| crystal | case | method | remark | isotropic ²⁷Al hyperfine coupling a [MHz] | axial ²⁷Al hyperfine coupling b (A∥ = a + 2b) [MHz] |
|---|---|---|---|---|---|
| aluminum nitride (AlN) | hafnium-sulfur pair (Hf_Al–S_N), charge 0, spin 1, about C3v symmetry, nucleus: Al with 3 N at 1.85 to 1.87 Å and 1 S at 2.19 Å, 3.76 Å from the atom with the most spin, mean of 3 alike | DD-PBE0 on HSE06 geometries | the isotropic part lacks core polarization | 25.4 | 1.97 |